First-principles data

the reaction Si2H6* → 2 SiH3* on Mo(321) precovered with 3.6 N(CH3)2 per nm², 1.11 nm² cell by rev-vdW-DF2 (remark: this method missed its lab check on clean surfaces' barriers; the layer rearranges into a higher form than its reference, and a lower one may exist; getting through the layer probably has a higher barrier; only an estimate, as no saddle converged; the top lies below the separated reactants or products) → energy of the transition state relative to the gas-phase reactant -0.31 eV